Q: What does transition-state theory on ωB97M-V//r²SCAN+rVV10 give for HfCl4 adsorbed on a full inhibitor layer of butylphosphonic acid (bound by BuPO3H2 + OH* → PC4H10O3* + H2O; 0.7 per nm²) on methylated a-SiO2 representing SiOCH, with surface densities of 2.8 nm⁻² for Si-CH3 and 1.4 nm⁻² for OH (surface cell area 1.45 nm², p = 10 Pa) (remark: not checked against measurements; one patch of a glass that a learned potential made; the slab may have a lower form; with estimated vibrations)?
A: The log10 of the equilibrium fractional coverage by the intact molecule, ignoring reactions (250 °C) is 0.0.

Q: What does transition-state theory on rev-vdW-DF2//r²SCAN+rVV10 give for H2O adsorbed on a full inhibitor layer of butylphosphonic acid (bound by BuPO3H2 → PC4H10O3* + ½ H2; 5.4 per nm²) on bare (110) face of tungsten (surface cell area 1.48 nm², p = 10 Pa) (remark: r2SCAN+rVV10 missed its lab check on layers' densities and losses)?
A: The log10 of the equilibrium fractional coverage by the intact molecule, ignoring reactions (250 °C) is -12.1.